Calculated properties

Formula; Functional; Remark; Thermochemical threshold at 0 K [eV]
CO⁺ + FeF2 + 2e⁻ fragmentation channel of gas-phase FeF2(CO) under electron impact; CCSD(T)//ωB97X-D3(BJ); not checked against measurements; 14.43
the gas-phase ion-pair formation e⁻ + ZnMe(OEt) → Zn(OEt)⁻ + CH3⁺ + e⁻; B2GP-PLYP-D3(BJ)//ωB97X-D3(BJ); not checked against measurements; 11.27
gas-phase dissociative ionization e⁻ + SbCl2(NHMe) → SbCl(NHMe) + Cl⁺ + 2 e⁻; CCSD(T)//ωB97X-D3(BJ); not checked against measurements; 16.40
the gas-phase dissociative ionization e⁻ + TiF(NMe2) → TiF + NMe2⁺ + 2 e⁻; CCSD(T)//ωB97X-D3(BJ); "not checked against measurements; a ground state's spin is unsure; the ion is taken intact, though it has a lower isomer"; 12.73